Computed values

When a 2D sheet of rhombohedral CaMgP2Se6 (R3, no. 146) (1 layer) is calculated with rVV10, the hole mass (harmonic mean over directions) is 0.785 m_e.

When monoclinic Sn3SiSeO7 (C2, no. 5) is calculated with r2SCAN, the hole mass (harmonic mean over directions) is 1.532 m_e.